According to HSE06, Fe₂As₂O₇ (C2/m, monoclinic) (remark: doubtful: it relaxed to a cell whose proportions differ from the given one's by over 8%) has a formation enthalpy of -1.44 eV atom⁻¹.